First-principles data

[optB88-vdW] zirconium molybdenum phosphide ZrMoP in P6̄2m, +0.8% isotropic strain within the (0001) plane: DOS at the Fermi level = 0.416 states/eV per atom
[PBE] magnesium zinc oxide MgZnO₂ in P1̄: ρ = 5.106 g/cc, average distance from each atom to its closest neighbor = 2.132 angstrom, a-axis lattice constant = 5.262 angstrom, lattice constant b = 6.065 angstrom, c = 6.071 angstrom
[PBEsol] SnGeSi4N8 in Pm: cell volume per atom = 12 Å^3/atom
[PBEsol] B2 PdMn in Pm-3m, -1.5% biaxial strain in the (110) plane: density of electronic states g(E) within roughly 0.4 eV on either side of the Fermi level = 0.587 states/eV per atom, max. atomic spin moment m_s = 3.740 μ_B, ΔE vs. the undeformed cell = 5.071 meV/atom, mean in-plane stress σ_∥ (positive = tensile) = -3.985 GPa; vs experiment: unstrained PdMn (P4/mmm): ordered moment 4.4 μB (for Mn, neutron diffraction)